1. wurtz-stannite Cu$_{2}$MgSiS$_{4}$: r2SCAN maximum polar-mode LO frequency ω$_{LO}$ 547 cm⁻¹
2. Y$_{2}$MgZrO$_{6}$ (#14): r2SCAN maximum polar-mode LO frequency ω$_{LO}$ 695 cm⁻¹
3. MnC12N4H8Se2Cl2 (P-1): r2SCAN+rVV10 and HSE06 maximum polar-mode LO frequency ω$_{LO}$ 3210 cm⁻¹
4. LaAgTe$_{2}$ (#14): r2SCAN and r2SCAN+rVV10 maximum polar-mode LO frequency ω$_{LO}$ 161 cm⁻¹
5. CaFeSbO5 (C2/c): r2SCAN+U and HSE06 maximum polar-mode LO frequency ω$_{LO}$ 812 cm⁻¹
6. BaY$_{2}$Se$_{4}$ (#63): r2SCAN and r2SCAN+rVV10 maximum polar-mode LO frequency ω$_{LO}$ 255 cm⁻¹
7. cubic Nd$_{2}$O$_{3}$: r2SCAN maximum polar-mode LO frequency ω$_{LO}$ 567 cm⁻¹
8. ZrOSe (#198): r2SCAN maximum polar-mode LO frequency ω$_{LO}$ 571 cm⁻¹